First-principles data

compound; space group; case; theory; remark; energy of formation [eV per atom]; measured
K2CuCl4; P4/mmm, No. 123; -; r²SCAN; not the ground state; -1.6; K2CuCl4 (phase not stated): formation enthalpy -1104 kJ/mol, or -1.635 eV/atom (single crystal, 298.15 K)
PbSiC2; P3m1, No. 156; -; PBE; -; 0.9; -
K5LiS3; P-62m, No. 189; -; PET-MAD-S 1.6+D3(BJ) (machine-learned potential); -; -1.3; -
NaYIr5Au5; Cmm2, No. 35; -; PET-MAD-S 1.6 (machine-learned potential); -; 0.0; -
In3Al3N2Sb4; P3m1, No. 156; -; PET-MAD-S 1.6 (machine-learned potential); -; -0.1; -
WNbO4; Cmmm, No. 65; -; PBEsol; -; -2.3; -
HfTiV2S8; Cmm2, No. 35; -; AM05; doubtful; -1.1; -
Hf3ZrNb2N6; P-3m1, No. 164; -; MACE-MPA-0 (machine-learned potential); -; -1.5; -
LaYSc2O6; Pm, No. 6; -; WC; doubtful: it includes the strain energy of another functional's geometry; -3.5; -
cubic perovskite CaSnO3; Pm-3m, No. 221; -; SevenNet-l3i5+D3(BJ) (machine-learned potential); -; -2.2; -
RuCoGeSi; P4mm; -; PBEsol; -; -0.4; -
SrAl2SnO6; P4/mmm, No. 123; -; SevenNet-l3i5 (machine-learned potential); -; -2.3; -
rhombohedral Ba2BiTaO6; -; -; r²SCAN; -; -2.8; -
In3GaSe3S; P3m1, No. 156; -; PBE+D3; doubtful: it includes the strain energy of another functional's geometry; -0.6; -
ScAlSi; P-6m2, No. 187; -; PBE; -; -0.5; -
CrCl3; -; sheet; PBEsol; -; -1.2; -